First-principles data

compound  space group  theory  formation enthalpy [eV atom⁻¹]
CFLa  C2/m, #12  DFT (r2SCAN)  -2.22
AlH6Y  R-3m, #166  r²SCAN+rVV10  -0.38
Tb4Si3O12  I-43d  DFT (r2SCAN)  -3.50
AcBaH3  P3m1, #156  DFT (r2SCAN)  -0.50